DFT results

| Formula | System | Method | Remark | Adiabatic electron affinity [eV] |
|---|---|---|---|---|
| gaseous NiPr2 | name: diisopropylaminyl radical | ωB97M-V//ωB97X-D3(BJ) | - | 0.74 |
| gaseous NbI | name: niobium monoiodide | B2GP-PLYP-D3(BJ)//ωB97X-D3(BJ) | not checked against measurements; a ground state's spin is unsure | 1.18 |